EtOH adsorbed on bare monoclinic WO3(001), adsorbed as the whole molecule, 0.92 per square nanometre by RPBE-D3//r2SCAN+rVV10 -> adsorption energy, defined as E(adsorbate/surface) − E(surface) − E(free adsorbate) -0.97 eV
clean Si(001)-2×1, band of the symmetric Si-H stretch of SiH2 bonded to C and Ge (one mode per cell) at the reacting site after the step SiH3CH3(g) → SiH2CH3* + H* (at neighbouring atoms of two dimers in one row (bare Si and bare Ge)), 2.4 nm² cell by r2SCAN+rVV10 (remark: the product may have lower forms) -> average length of the stretching bonds 1.485 Å, longitudinal Cartesian force constant between the bonded atoms 16.6 eV/Å²
Pmmn Cu3Al(100) with one adsorbed F atom per cell, 92 Å² surface cell, with the a axis shorter than b by LAK + Boltzmann transport (remark: the same calculation in r2SCAN missed its lab check on pure metals) -> fraction of drift momentum lost in surface scattering, 1 - p (0 if specular) 0.236, Δρ·d per surface, thick-film limit, averaged over current directions 4.16 μΩ cm nm, one surface's contribution to (ρ − ρ0)d in a thick film with current along [001] 4.00 μΩ cm nm, one surface's contribution to (ρ − ρ0)d in a thick film with current along [010] 4.33 μΩ cm nm, diffuse scattering cross section per defect 12.1 Å², Δ(ρt)/nd with nd in nm⁻² (clean surface as reference) 2.15 μΩ cm nm
the gas-phase abstraction Cu(iPr-amd) + OH → Cu(CH3CH(CH3)NC(CH2)NCH(CH3)CH3) + H2O, iPr-amd: N,N'-diisopropylacetamidinate by r2SCAN-D4//ωB97X-D3(BJ) (remark: the same calculation in ωB97M-V missed its lab check on transition metals' reaction enthalpies) -> enthalpy of reaction at 298 K -101.0 kJ/mol
AlHCl2 adsorbed on Al-terminated θ-CuAl2(001) by r2SCAN+rVV10//rev-vdW-DF2 (remark: the same calculation in rev-vdW-DF2 missed its lab check) -> energy of adsorption (negative = exothermic) -1.91 eV, formation energy, ΔE_form, using solid Al, HCl gas and H2 gas as references -3.59 eV
tetragonal (P4mm) PbTiO3(001) sandwiched between short-circuited Pt(001) electrodes, 17 cation layers, PbO-terminated, -2% biaxial strain, fcc Pt strained to match the film, abrupt interfaces, single domain by r2SCAN+rVV10 (remark: not checked against measurements) -> out-of-plane internal field E_int in the film (positive if parallel to the polarization) -1.9 MV/cm
gas-phase dissociative ionization e⁻ + ZnMe(SMe) → ZnMe⁺ + SMe + 2 e⁻ by CCSD(T)//ωB97X-D3(BJ) (remark: not checked against measurements) -> Eth (thermochemical, 0 K) 10.72 eV
gas-phase dissociation IrCp(C2H4)(CO)⁺ → Ir(C2H4)(CO)⁺ + Cp by ωB97M-V//ωB97X-D3(BJ) (remark: not checked against measurements) -> dissociation energy at 0 K 4.68 eV
gas-phase reaction HfF2(OH)2 → HfF2(OH) + OH by a collision-limit estimate on ωB97M(2)//PBE0-D3(BJ) (remark: not checked against measurements) -> log10 k∞ (s⁻¹), upper bound, 200 °C -43.2, log10 k∞ (s⁻¹), upper bound, 300 °C -32.7, log10 k∞ (s⁻¹), upper bound, 400 °C -25.3
the gas-phase dissociation TaCl4(NSi2H6) → TaCl3(NSi2H6) + Cl by PBE0-D3(BJ)//ωB97X-D3(BJ) (remark: not checked against measurements) -> D_0 3.86 eV
La impurity replacing Hf at the 180° DW on (010) in the polar o-phase (Pca2_1) of HfO2, defect at (0, 0, 0) of the nonpolar prototype cell, charge state -1, one per 106 Å² of a Pbca-type wall that reverses the tetragonal pattern, keeps polar-layer registry and moves with O crossing the cation plane by r2SCAN on r2SCAN+rVV10 geometries (remark: not checked against measurements) -> Eb of the pristine domain wall (same wall area) 1.609 eV
SiO2(101) (α-cristobalite, 4.9 single silanols/nm²), band of the bend of OH bonded to Hf and Zr (the higher in wavenumber of 2 such; one mode per cell) at the reacting site after the step Hf-O-H* + ZrCl4 → Hf-O-ZrCl3* + HCl (earlier: HfCl4 binds at O-H and loses Cl as HCl, then H2O replaces the grafted group's Cl with OH, releasing HCl (three times)), cell area 1.6 nm² by rev-vdW-DF2 (remark: not checked against measurements; the product may have lower forms) -> absolute IR intensity A per cell (E-field perpendicular to the surface) 60 km/mol
gaseous RhHCl, name: chlorohydridorhodium by CCSD(T)//ωB97X-D3(BJ) (remark: not checked against measurements; not a one-electron transition, so may not be a spectrum's first strong band) -> vertical electron detachment energy of the anion 3.05 eV
Si3Ge (P-4m2) with Sb on 2.08% of the Si sites (7.5×10²⁰ cm⁻³), ordered alloy, periodic array of neutral dopants, site beside 2 Si and 2 Ge, at the undoped r2SCAN lattice, site symmetry mm2, no spin-orbit coupling by HSE06 on r2SCAN geometries (remark: not checked against measurements; another form is close in energy, and other methods may prefer it) -> band velocity renormalization v/v_undoped at the Fermi surface (corrected for Brillouin-zone folding) 1.01, fraction of spectral weight remaining in the unfolded band at the Fermi surface (FS) 98 %, fraction of the band's weight on antimony at the Fermi surface 4.9 %, percentage contribution of the replaced atom to the undoped band at the Fermi level 1.5 %
4H-silicon carbide, P–H defect pair (P(Si)–H(i)), 4H polytype, charge +1, spin 1/2, on the hexagonal site of Si, about C3v symmetry, nucleus: C with 4 Si at 1.86 to 1.89 Å, 4.36 Å from the atom with the most spin, mean of 3 alike by PBEsol on HSE06 geometries (remark: this charge is never the stable one) -> A_iso(¹³C) 16.7 MHz, ¹³C anisotropic hyperfine parameter b (A∥ = a + 2b) 2.27 MHz, Voronoi spin population of the atom 0.023 electrons
interstitial Mg in amorphous SiBCN containing 8% H, most stable site in each amorphous cell, cell-averaged by DD-PBE0 on r2SCAN geometries (remark: not checked against measurements; the glass is a bond-switching model; the guest binds to a flaw of the glass in some cells; a charge between them is left out, as it didn't stay on the guest) -> E(+2/0) - E_VBM 1.19 eV
diffusion of the N vacancy along the Σ13 (31-40) twin boundary in WC-type TaN by RPBE (remark: not checked against measurements) -> migration barrier Em, [0001] direction 3.06 eV, migration barrier Em, [5-720] direction 4.52 eV, lowest-direction migration energy relative to bulk -0.71 eV, migration barrier in the easiest direction minus the bulk's, plus the segregation energy -3.04 eV
HfO2 (hafnium oxide) [Pca2_1], interstitial Mo by r2SCAN with HSE06 band edges (remark: a lower state may be missing) -> ZPL position for hole capture by a center of charge +1 3.30 eV, reorganization energy for hole capture by the q = +1 defect 0.88 eV, mean phonon energy of the q → q + 1 hole-capture transition with q = +1 59 meV, crossing-point barrier for nonradiative multiphonon hole capture by the center in charge state +1 1.67 eV, PL FWHM (300 K, hole capture, initial charge +1) 0.59 eV
the sublimation Mo2(O2CCF3)4(s) → Mo2(O2CCF3)4(g), molecular crystal, space group P-1, 1 formula unit per primitive cell by rev-vdW-DF2 (remark: this method missed its lab check on differences between like compounds; probably too high, as the crystal has no thermal expansion or disorder; a very soft mode may overstate the entropy and pressure) -> subl. entropy (298 K, 1 bar) 272 J/(mol K)
isolated neutral Li–Ar atom pair, lowest-energy electronic solution found, vs. two non-interacting atoms by scalar-relativistic PBE0 (remark: not checked against measurements) -> V(r = 2 Å) 0.529 eV, V(r = 2.2 Å) 0.299 eV, V(r = 2.4 Å) 0.195 eV, V(r = 2.6 Å) 0.140 eV, V(r = 2.8 Å) 0.104 eV, V(r = 3 Å) 0.076 eV
a-In2O3, O atom (bonded to 4 In at 2.09 to 2.32 Å) (the higher in coupling of 2 such), melt-quench model no. 2, without defects by DFT-r2SCAN (remark: such values missed their lab check; a learned potential made the glass) -> nuclear quadrupole coupling constant C_Q of ¹⁷O -1.97 MHz, electric field gradient asymmetry parameter 0.71
interstitial H in amorphous In-Ga-Zn oxide (In:Ga:Zn = 1:3:6), mean over samples by r2SCAN + transition-state theory (remark: a learned potential made the glass; the activation energy is too high, to judge by measurements) -> defect diffusivity at 100 °C in charge state +1, as log10(D in cm²/s) -16.1, defect diffusivity at 200 °C in charge state +1, as log10(D in cm²/s) -13.0, defect diffusivity at 300 °C in charge state +1, as log10(D in cm²/s) -11.0, defect diffusivity at 400 °C in charge state +1, as log10(D in cm²/s) -9.6
Hf0.5Zr0.5O2/SiO2/(001) Si heterostructure, Si atom (bonded to 3 O at 1.62 to 1.67 Å and 1 Si at 2.51 Å; 1.4 Å from the defect's centre; 2.4 Å into the amorphous SiO2 from the Si/SiO2 interface at the channel's upper face) at an O vacancy (charge 0; 2.2 Å into the amorphous SiO2 from the Si/SiO2 interface at the channel's upper face) in a stack by r2SCAN ΔSCF on HSE06 geometries (remark: atoms' shifts narrowly missed their lab check; one small model of the interface; the frozen core made Si's shifts 12% too large in test molecules; includes this model's interface dipole) -> Si 2p binding energy minus its mean over interior atoms of the silicon without the defect 3.21 eV
gas-phase dissociative ionization e⁻ + Ni(CO)(CNMe) → Ni(CNMe)⁺ + CO + 2 e⁻, CNMe: methyl isocyanide by r2SCAN-D4//ωB97X-D3(BJ) (remark: not checked against measurements) -> Eth (thermochemical, 0 K) 9.06 eV
chlorine-on-oxygen substitutional defect in amorphous indium-gallium-zinc oxide (In:Ga:Zn molar ratio of 5:1:6), mean value over the sites by HISS (remark: a learned potential made the glass; not checked against measurements) -> O-vacancy filling reaction energy vs. ½Cl2 (q_empty = 0, q_filled = +1, EF at CBM, favorable below zero) -1.73 eV, O-vacancy filling reaction energy vs. ½Cl2 (q_empty = +2, q_filled = +1, EF at CBM, favorable below zero) -2.16 eV
gas-phase dissociation Hdmpd → (CH3)2CCHCCH2 + CH3, parent molecule: 2,4-dimethyl-1,3-pentadiene by ωB97M-V//ωB97X-D3(BJ) (remark: not checked against measurements) -> D_0 3.67 eV
bare Ru(0001), ordered monolayer of the thiol C11H25NS (R-SH → RS* + ½ H2, R = 11-aminoundecyl), 5.29 molecules per nm², 1 per cell by rev-vdW-DF2 (remark: this kind of calculation missed its lab check; such tilts were far too large) -> cant angle of the chains from the surface normal 1 degrees
SiGe (space group F-43m) doped with 3.7×10²⁰ cm⁻³ Sb occupying 1.56% of the Si sublattice, chemically ordered alloy, periodic neutral impurities, r2SCAN lattice of the undoped host, spin-orbit coupling neglected by DFT-r2SCAN (remark: not checked against measurements) -> band velocity renormalization v/v_undoped at the Fermi surface (corrected for Brillouin-zone folding) 0.99, fraction of spectral weight remaining in the unfolded band at the Fermi surface (FS) 97 %, fraction of the band's weight on antimony at the Fermi surface 3.4 %, percentage contribution of the replaced atom to the undoped band at the Fermi level 0.7 %
interstitially F-doped (101) twin boundary in MnP-type NiSi, 0.99 at/nm² of solute by LAK + Landauer transport (remark: the same calculation in r2SCAN missed its lab check on pure metals' clean boundaries; a lower structure may exist; may not be converged) -> impurity-induced excess boundary resistance (resistance × area) 0.24 fΩ m², AR 1.99 fΩ m², mean electron reflection probability 55.2 %, G/A (Landauer) 0.2769 ×10¹⁵ S/m²
hcp Ru(0001) / 7 atomic planes of bcc Mo(110) / hcp Ru(0001) junction, stacking sequence from the bottom, 15:14:15 surface-cell match, coherency strain at most 1.8%, relative azimuthal rotation of close-packed rows between neighbours 11° then 11° by RPBE (remark: the same calculation in r2SCAN missed its lab check; an idealized interface) -> Mo/upper Ru interface work of adhesion 4.25 J/m²
gas-phase reaction InCl2(OMe) → InCl2 + OMe by a collision-limit estimate on ωB97M-V//PBE0-D3(BJ) (remark: not checked against measurements) -> log10 k∞ (s⁻¹), upper bound, 200 °C -12.3, log10 k∞ (s⁻¹), upper bound, 300 °C -6.9, log10 k∞ (s⁻¹), upper bound, 400 °C -3.2
GeHI + H⁻ channel of DEA to gaseous GeH2I by CCSD(T)//ωB97X-D3(BJ) (remark: not checked against measurements) -> Eth (thermochemical, 0 K) 1.23 eV